Compound; Space group; System; Theory; Remark; Result
L12 AuCu3; Pm-3m; Cd substituting for Cu, 1 in 24; DFT (r2SCAN); doubtful; density of states within about 0.4 eV of the Fermi level 0.286 states/eV per atom
In2Ga4Te5Se; -; As substituting for Te (site 3 of 5) in a sheet, 1 in 15; hybrid DFT (HSE06); -; "computed widest gap near the Fermi level 1.576 eV; largest spin moment on one atom 0.171 μB"
Pd3AsSe; C2/m; -; DFT-PBEsol; -; "lattice constant a 15.48 Å; lattice constant b 3.515 Å; lattice constant c 6.452 Å; density 9.029 g/cm³; mean distance to the nearest neighbour 2.451 Å; β of the conventional cell 97.35 °"
VIn7Se8; Cm; well-separated dopants; rVV10; -; "net spin moment of the cell 4 μB; largest spin moment on one atom 1.777 μB; interaction energy of the pair (negative for attraction) -0.067 eV"
Hf3Sn2S3Se7; P3m1; neutral sulfur antisite on the tin site (site 2 of 2), supercell size: 45 atoms, reference: pure elements; HSE06+D3(BJ); doubtful: it includes the strain energy of another functional's geometry; formation energy 2.84 eV
MgTiCu4; P4/mmm; neutral titanium antisite on the magnesium site, 24-atom simulation cell; DFT (r2SCAN); doubtful; net spin moment of the cell 2.546 μB
U2Ni2In(100) slab; P4/mbm; 7.4 Å slab; DFT-PBEsol; -; "density of states within about 0.2 eV of the Fermi level 2.280 states/eV per atom; spin polarisation near the Fermi level 44.30 %"
hexagonal perovskite Ba5Nb4O15; -; scandium replacing niobium (3-fold site), 1 of 4 replaced; SCAN; doubtful: it includes the strain energy of another functional's geometry; substitution energy 3.58 eV
Mn3Rh; -; slab model of the (111) surface, slab thickness of about 8 Å; HSEsol; -; computed band gap 0.00 eV
Cu2HgSnTe4; I-42m; nickel replacing tin, 1 of 4 replaced; hybrid DFT (HSE06); -; "computed gap between filled and empty levels 0.000 eV; net spin moment of the cell 2 μB"
Sc3NiZn2(010) slab; Cmmm; 13.7 Å slab; MS-PBEl; doubtful: it includes the strain energy of another functional's geometry; surface energy 1.40 J/m2
Fe2Rh8Zn2Sn3Pb; I4/mmm; -; BEEF-vdW; doubtful: it includes the strain energy of another functional's geometry; energy of mixing from FeRh4ZnPb2 and FeRh4ZnSn2 in the P4/mmm structure 3.112 meV/atom
TaWGe; P31m; zirconium replacing tantalum, 1 of 9 replaced; rev-vdW-DF2; doubtful: it includes the strain energy of another functional's geometry; substitution energy -0.78 eV
Pt3Al; I4/mcm; antimony replacing aluminum, 1 of 8 replaced; DFT-PBEsol; -; density of states within about 0.4 eV of the Fermi level 0.492 states/eV per atom
Hf2GeSb; P63/mmc; neutral antimony antisite on the germanium site, 32-atom simulation cell; HISS; -; density of states within about 0.4 eV of the Fermi level 0.354 states/eV per atom
Ca5Bi3O12; P-62m; neutral O vacancy (5-fold site), 40-atom cell, from the pure elements; MACE-MPA-0 (machine-learned potential); -; formation energy 2.21 eV
Cd7ZnSe5Te3; P3m1; -; DFT (LDA); -; computed gap between filled and empty levels 0.000 eV
Co2AuTe4; I41/amd; -; EV93; -; density of states within about 0.4 eV of the Fermi level 0.404 states/eV per atom
Rh2PtAl4; C2/m; -; DFT-PBEsol; -; volume 14.7 Å³/atom
CrIrAl2; Fm-3m; -; PET-OMat-S (machine-learned potential); -; "shear modulus (Hill average) 84.93 GPa; Young's modulus (Hill average) 216.3 GPa; elastic constant C11 222.2 GPa; elastic constant C12 127.6 GPa; elastic constant C44 125.6 GPa; Poisson's ratio (Hill average) 0.273"
SnSi4Ge5; R3m; -; WC; -; density of states within about 0.4 eV of the Fermi level 0.089 states/eV per atom
Y8Si3Ge5O28; P1; -; SevenNet-0+D3(BJ) (machine-learned potential); -; volume 12.9 Å³/atom
Cd2SSe(110) slab; I-42d; 6.3 Å slab; hybrid DFT (HSE06); -; computed band gap 2.50 eV
MgSnSi2O6; C2/c; (001) surface, 10.3 Å film; hybrid DFT (HSE06); -; computed band gap 3.96 eV